HSE06 on r2SCAN+rVV10 geometries gives perovskite-phase BaTiO3 with Sn occupying 2 of the Ti sites in 8 formula units (one quasi-random cell, stress-free) (remark: not checked against measurements) a relative energy ΔE referenced to 0.75 perovskite BaTiO3 and 0.25 perovskite BaSnO3 of -5.1 meV per formula unit.